{"formula": "indium at the coincidence-lattice interface of rhodium (111) with the titanium-terminated (111) face of TiN", "case": "one solute atom per 1.00 nm², matched at 16:13 surface cells, rotated by 13.9°, TiN strained by -0.4% and -0.4%", "xc": "DFT (PBEsol)", "remark": "the same calculation in r2SCAN missed its lab check; an idealized interface, with no sites tried inside the TiN; the conductor would break within itself first", "free-surface minus interface segregation energy per solute atom (Rice-Wang, negative = embrittling), with the solute on the TiN fracture surface [eV]": 0.02}
{"formula": "interstitial H in the Al2O3/Si(001) interface region", "case": "0.8 Å into the amorphous Al2O3 from interface 2, the lower (001) face of Si against Al2O3, bonded to 1 O at charge +1, bonded to 1 Si at charge -1", "xc": "DFT (r2SCAN)", "remark": "one site in one model; shallow levels aren't counted; its depth differs with its charge", "stable charge state throughout the Si band gap [e]": -1}
{"formula": "cleavage of the Si-C bond in SiF3-C2H5 by aqueous HF2⁻, a cluster model for as-deposited and plasma-treated low-k dielectrics", "case": "3 further explicit waters, etchant at 1 mol/L, associative path", "xc": "ωB97M-V/SMD//B3LYP-D4", "remark": "this method missed its lab check", "ΔG‡ at 25 °C (maximum rise in G from the reactants or any prior minimum) [kJ/mol]": 110.0, "log10 of the Eyring rate constant per bond (s⁻¹) at 25 °C and 1 M etchant": -6.5, "base-10 logarithm of the second-order rate constant per bond in L/(mol·s) from the Eyring equation at 25 °C and infinite dilution": -6.5}
{"formula": "(Zn, Hf) co-doped layered hexagonal AlN with 8.33% Zn and 8.33% Hf on the cation sites, layers held flat", "case": "clamped to the wurtzite phase's (0001) plane at -3% biaxial strain, one quasi-random Al40Zn4Hf4N48 cell", "xc": "r2SCAN+rVV10", "average effective coordination number of Al": 3.2, "mean bond length of aluminum atoms [angstrom]": 1.770, "average effective coordination number of Zn": 3.1, "mean bond length of zinc atoms [angstrom]": 1.865, "average effective coordination number of Hf": 3.7, "mean bond length of hafnium atoms [angstrom]": 1.962}
{"formula": "α-alumina", "case": "Pd_Al center, charge -1, spin 1, about C3 symmetry, nucleus: Al with 6 O at 1.84 to 2.01 Å, 2.8 Å from the atom with the most spin, mean of 3 alike", "xc": "r2SCAN on HSE06 geometries", "remark": "the isotropic part lacks core polarization", "²⁷Al isotropic hyperfine coupling constant [MHz]": -3.11, "²⁷Al dipolar hyperfine coupling b (A∥ = a_iso + 2b) [MHz]": 0.67}
{"formula": "adsorbate-free Cu(110) surface", "case": "ordered monolayer of the thiol C18H38S (R-SH → RS* + ½ H2, R = octadecyl), 3.72 molecules per nm², 1 per cell", "xc": "r2SCAN+rVV10 on rev-vdW-DF2 geometries", "remark": "not checked against measurements; without the metal adatoms that real thiolates bind; a thicker slab binds a little more weakly", "ΔE_rxn per molecule (vs uncoated surface + gas, negative if favourable) [eV]": -3.13}
{"formula": "reaction cyclo[C(CHC)CCCHCH]* → cyclo[CCCCHCH]* + CHC* on Ru(10-15) precovered with 8.9 O per nm²", "case": "1.35 nm² cell", "xc": "r2SCAN+rVV10//rev-vdW-DF2", "remark": "not checked against measurements; the layer rearranges into a higher form than its reference, and a lower one may exist; the search may have missed a lower arrangement of the layer", "energy of reaction with all species adsorbed separately [eV]": 1.01}
{"formula": "tungsten diselenide", "case": "primary W recoil, 2H polytype, bonded to 6 Se, 150-atom cell at 0 K, at r2SCAN+rVV10's lattice, kicked about 3° off the line of one of its bonds, towards that neighbour, 3° from pointing at a bonded neighbour, 131° from the c axis, on a line that passes 0.1 Å from the Se atom 2.5 Å ahead, one trajectory after a recoil of 17.2 eV", "xc": "r2SCAN molecular dynamics", "kinetic energy of the primary knock-on atom at 92.72 fs [eV]": 0.31, "kinetic energy of the primary knock-on atom at 141.89 fs [eV]": 0.04, "kinetic energy of the primary knock-on atom at 209.39 fs [eV]": 0.93, "kinetic energy of the primary knock-on atom at 314.12 fs [eV]": 2.15, "kinetic energy of the primary knock-on atom at 469.79 fs [eV]": 0.16, "kinetic energy of the primary knock-on atom at 709.79 fs [eV]": 0.05}
{"formula": "SnAg3", "sg": "Pmmn, orthorhombic", "case": "D0a structure, axes b < c < a, in shear on (010) along [001], other stresses relaxed", "xc": "RPBE", "remark": "not checked against measurements", "engineering shear strain γ at the ideal shear strength [%]": 10.5}
{"formula": "hexagonal gallium nitride", "case": "Ca_Ga-S_N complex, in its lowest form at each charge", "xc": "DD-r2SCAN", "remark": "not checked against measurements", "P_min (q = 0), lowest principal value of the elastic dipole tensor Pij (P > 0 for expansion) [eV]": 21.4, "P2 (q = 0), elastic dipole tensor eigenvalue with P1 ≤ P2 ≤ P3 (positive for expansion) [eV]": 32.7, "largest principal value of the elastic dipole tensor in charge state 0 (positive for lattice expansion) [eV]": 32.7}
{"formula": "Ga_Si near the Si3N4/Al0.25Ga0.75N polar-face interfaces", "case": "5.6 Å into the amorphous Si3N4 from interface 1, the metal face, (0001), of Al0.25Ga0.75N against Si3N4, at a site bonded to 4 N", "xc": "hybrid DFT (HSE06)", "remark": "one site in one model; includes a wider rearrangement of the stack; involves a charge at which the stack's own anions bond to each other; this method missed its lab check", "(+1/0) charge transition level above the VBM of Al0.25Ga0.75N [eV]": 1.46, "(+1/0) charge transition level below the CBM of Al0.25Ga0.75N [eV]": 2.26, "trap energy ET − EV for the +1/0 transition, with respect to the a-Si3N4 valence band [eV]": 0.95, "separation between the amorphous Si3N4 conduction-band edge and the +1/0 trap level, EC − Et [eV]": 3.50}
{"formula": "amorphous form of InGaZnO4", "case": "O atom (neighbours Ga at 1.84 Å (which has 4 O), Zn at 1.91 Å (4 O), Zn at 1.91 Å (4 O); 3.47 Å from the defect) at an O vacancy with one H 4.1 Å away (charge -1; as H on metal; the missing O was bonded to 2 Ga and 1 Zn; the metals nearest to the vacant site are In at 2.0 Å, In at 2.1 Å, In at 2.4 Å, Ga at 2.8 Å and Ga at 3.5 Å)", "xc": "HSE06 ΔSCF on r2SCAN geometries", "remark": "not checked against measurements; a learned potential made the glass; it may ionize in a larger cell; metals trap two of the electrons, and in HSE06 such forms are almost never as stable as charge +1; without the cell's charged background, about 0.2 eV higher per unit of positive charge", "O 1s XPS binding energy shift vs. the mean over O atoms in the defect-free film [eV]": -0.53}
{"formula": "bare Mo(110)", "case": "I atom (bonded to Ti, and to 3 Mo of the surface; one of 2 alike) of intact adsorbed TiI4, coverage 0.89 per nm²", "xc": "PBEsol ΔSCF on r2SCAN+rVV10 geometries", "remark": "not checked against measurements; partly dissociated, with a bond stretched by over 18%; at best metastable, as a reacted form is lower", "core-level I 3d5/2 binding-energy shift (relative to I bonded to Ti in gaseous titanium tetraiodide, after adding the adsorbate-free surface's work function) [eV]": -1.02}
{"formula": "aminated monoclinic HfO2(001), with 3.8 bridging NH2 and 3.8 bridging OH per nm²", "case": "C atom (bonded to 2 C and O) of intact adsorbed hexafluoroacetylacetone (enol), coverage 0.95 per nm²", "xc": "HSE06 ΔSCF on r2SCAN+rVV10 geometries", "remark": "its lab check passed, but had no case like this; the surface is metastable, as it has a lower form; at best metastable, as a reacted form is lower; a bond of the surface opens", "C 1s binding energy (referenced to the vacuum level of the adsorbate-free surface, calibrated to one measured line) [eV]": 291.34}
{"formula": "homoepitaxial Pt adatom at a close-packed step on Pt(100)", "xc": "transition-state theory on r2SCAN+rVV10", "remark": "this method missed its lab check on barriers; the program warned about an electronic state; the prefactor is assumed, and may be tenfold off", "step-down rate per path via exchange with a step-edge atom at 25 °C [s⁻¹]": 0.00023, "step-down rate per path via exchange with a step-edge atom at 100 °C [s⁻¹]": 0.37, "step-down rate per path via exchange with a step-edge atom at 250 °C [s⁻¹]": 1700, "step-down rate per path via exchange with a step-edge atom at 400 °C [s⁻¹]": 180000}
{"formula": "S hopping along the Ir/TiN coincidence interface (Ir(111) ∥ TiN(111), Ti-terminated)", "case": "matched at 16:13 surface cells, rotated by 13.9°, TiN strained by 0.8% and 0.8%", "xc": "DFT (r2SCAN)", "remark": "this method missed its lab check; an idealized interface", "segregation energy, E_seg, with respect to the most stable bulk site in Ir (negative for attraction) [eV]": -1.35}
{"formula": "Ge(100)-2×1 with the dangling bond of every dimer atom saturated by one Br", "case": "etch step (*Ge)2GeBr2 + HCl(g) → (*Ge)GeBr2Cl + *GeH (HCl breaking the Ge-Ge back bond; once the site has reacted with 1 Br2), 1.28 nm² cell", "xc": "r2SCAN+rVV10", "remark": "this method missed its lab check on barriers; includes the strain of a crowded layer; one ligand starts as a bridge to another atom; other bonds change too", "Ea from an intermediate [eV]": 1.26, "ΔETS vs. isolated reactants [eV]": 0.97, "reverse activation barrier [eV]": 1.25, "overall Ea (max. rise from any state to a later state) [eV]": 1.26}
{"formula": "SiH2Cl on the Si-terminated (111) facet of TiSi2 (C54 structure) after preadsorption of 1.7 C6H6 per nm²", "case": "1.82 nm² cell", "xc": "rev-vdW-DF2", "remark": "this method missed its lab check on clean surfaces; the clean surface's cell may differ in width", "change in adsorption energy relative to the clean surface (positive = weaker binding) [eV]": -0.20}
{"formula": "diamond cubic Si", "sg": "Fd-3m", "case": "Ga on Si's site next to interstitial Cr, charge +1, spin 2, about Cs symmetry, nucleus: Si with 4 Si at 2.33 to 2.36 Å, 4.85 Å from the atom with the most spin, mean of 2 alike", "xc": "hybrid DFT (HSE06)", "Voronoi spin population of the atom [electrons]": 0.009, "PAW-sphere s spin population of the atom [electrons]": 0.002, "d-projected spin magnetization within the atom's PAW sphere [electrons]": 0.001}
{"formula": "F-substituted AlN(0001) (3.0 N per nm² → 3 F each, F/Al_top = 3/4)", "case": "1.00 nm² cell", "xc": "r2SCAN+rVV10", "remark": "a rebuilt layer, which a real surface needn't reach; the polar slab has an unscreened field", "q_Al from Bader analysis before modification, averaged over surface Al that will bond to 1 added F [e]": 2.52, "⟨q_Bader⟩ after modification, surface Al coordinated by 1 added F [e]": 2.54, "avg. length of intact Al–F/Al–N back bonds, before modification, surface Al binding 1 added F [angstrom]": 1.922, "mean bond length of the unbroken Al–F and Al–N backbonds after surface modification (surface Al bound to 1 of the added F atoms) [angstrom]": 1.912}
{"formula": "the reaction CH2C(O)CHC(CH)O* + O* → CH2C(O)CHC(C)O* + OH* on Rh(100)", "xc": "harmonic transition-state theory on rev-vdW-DF2", "remark": "this method missed its lab check on barriers", "base-10 logarithm of the per-site forward rate constant in s⁻¹ at 200 °C and unit coverages": 2.4, "base-10 logarithm of the per-site forward rate constant in s⁻¹ at 300 °C and unit coverages": 4.2, "base-10 logarithm of the per-site forward rate constant in s⁻¹ at 400 °C and unit coverages": 5.4, "log10 kb (s⁻¹ per site, unit coverages) at 300 °C": 2.9}
{"formula": "adsorbate-free TiC(100)", "case": "ordered monolayer of the phosphonic acid C4H11O3P (R-PO(OH)2 → RPO3H* + ½ H2, R = butyl)", "xc": "rev-vdW-DF2", "remark": "this kind of calculation missed its lab check", "coverage Γ of lowest E per molecule (tested at 3.06, 3.57 and 4.29) [molecules/nm²]": 3.57}
{"formula": "α-cristobalite SiO2(101) with 2.4 OSiMe3 and 2.4 OH per nm²", "case": "reaction O-H* + ZnEt2 → O-ZnEt* + C2H6 (first ligand exchange), 1.63 nm² cell", "xc": "r2SCAN+rVV10", "remark": "charges from the smooth valence density", "effective Bader charge at the TS geometry of the O atom taking part in the reaction [e]": -1.48, "effective Bader charge at the TS geometry of the H atom taking part in the reaction [e]": 0.45, "effective Bader charge at the TS geometry of the Zn atom taking part in the reaction [e]": 0.92, "effective Bader charge at the TS geometry of the C atom taking part in the reaction [e]": -0.38}
{"formula": "rutile SnO2", "sg": "P42/mnm", "case": "In on Sn's site next to In on Sn's site, charge 0, spin 1, about Cs symmetry, nucleus: In with 6 O at 2.07 to 2.30 Å, part of the defect, 2.25 Å from the atom with the most spin", "xc": "DD-PBE0 on HSE06 geometries", "CQ(¹¹⁵In) [MHz]": 214, "Voronoi spin population of the atom [electrons]": -0.009}
{"formula": "hydroxylated wurtzite-structure ZnO(10-10) slab with 3.0 on-top OH, 3.0 bridging OH and 3.0 H2O per nm²", "case": "reaction O-H* + Si2Cl6 → O-Si(SiCl3)Cl2* + HCl (first ligand exchange; SiCl3 = trichlorosilyl), 1.34 nm² cell", "xc": "rev-vdW-DF2//r2SCAN+rVV10", "remark": "not checked against measurements", "overall reaction energy, from separated reactants to separated products [eV]": -0.74, "energy change from separated reactants to products still adsorbed on the surface [eV]": -0.90, "energy needed to release the adsorbed product into the gas phase [eV]": 0.16}
{"formula": "glassy SiO_x at x = 1.5 (Si44O66 structural model)", "case": "reaction Si-Si + HCl → Si-Cl + H-Si of one molecule with one Si-Si bond, at one 2.31 Å bond picked as typical, with the attacked Si bonded to 1 O and 3 Si, and the leaving Si to 3 O and 1 Si at angles of 105°, 111° and 116° to the bond", "xc": "r2SCAN+rVV10", "remark": "the glass is a bond-switching model; other bonds change too", "zero-point energy correction to the transition-state energy relative to the free gas and the empty glass [eV]": 0.00}
{"formula": "ordered Hf0.5Zr0.5O2", "sg": "P-1, triclinic", "case": "P_O center, an ordered alloy, on the 2i site with 1 Hf + 2 Zr + 1 O neighbours at a mean 2.20 Å", "xc": "hybrid DFT (HSE06)", "d_min(P–O), q = +7 [angstrom]": 1.52, "off-centre displacement of the P atom at charge +7 [angstrom]": 2.15}
{"formula": "(2×2) reconstruction of clean GaAs(111)B", "case": "reaction AsH2C(CH3)3(g) → AsHC(CH3)3* + H* (dissociative adsorption) at two atoms of one trimer (bare As and bare As), 1.66 nm² cell", "xc": "transition-state theory on rev-vdW-DF2//r2SCAN+rVV10", "remark": "r2SCAN+rVV10 missed its lab check on barriers", "lg(k/s⁻¹), adsorbed state → TS, at 400 °C": -0.2, "lg(k/s⁻¹), adsorbed state → TS, at 550 °C": 2.1, "lg(k/s⁻¹), adsorbed state → TS, at 700 °C": 3.7}
{"formula": "carbon", "sg": "Fd-3m, cubic", "case": "N_C-O_C complex, charge 0, spin 1/2, about Cs symmetry, nucleus: C with 4 C at 1.53 to 1.55 Å, 2.33 Å from the atom with the most spin", "xc": "hybrid DFT (HSE06)", "carbon-13 contact hyperfine coupling [MHz]": 29.7, "dipolar part of the ¹³C hyperfine interaction, (A∥ − A_iso)/2 [MHz]": 3.00, "Voronoi spin population of the atom [electrons]": 0.026, "PAW-sphere s spin population of the atom [electrons]": 0.004, "p contribution to the site's PAW-sphere spin magnetisation [electrons]": 0.013}
{"formula": "H* on Si-terminated PtSi(011), axes b < a < c, pre-covered by 5.1 CH3*/nm²", "case": "1.58 nm² cell", "xc": "rev-vdW-DF2", "net QTAIM charge on the adsorbate [e]": -0.10, "ΔWF on adsorption [eV]": 0.02, "wavenumber of the stiffest harmonic adsorbate mode [cm^-1]": 1940}
{"formula": "β-Si3N4", "sg": "P63/m", "case": "Ti on Si's site next to a vacancy of N, on the N site with 3 Si neighbours at a mean 1.73 Å, net spin 0 μB at charge +1 and 1 μB at charge 0", "xc": "DD-r2SCAN", "remark": "such values missed their lab check", "emission FWHM at 0 K for electron capture in charge state +1 [eV]": 0.56, "PL band width W(0 K) for hole capture by the 0 state [eV]": 0.56}
{"formula": "amorphous GeO2 network", "case": "reaction Ge-O + NH3 → Ge-NH2 + H-O of one molecule with one Ge-O bond, at one 1.77 Å bond picked for a low transition state, with the attacked Ge bonded to 4 O, and the leaving O to 2 Ge at an angle of 114° to the bond", "xc": "rev-vdW-DF2 on r2SCAN+rVV10 geometries", "remark": "not checked against measurements; a learned potential made the glass", "energy of the unreacted molecule adjacent to the bond vs. the isolated molecule and guest-free glass [eV]": -0.64}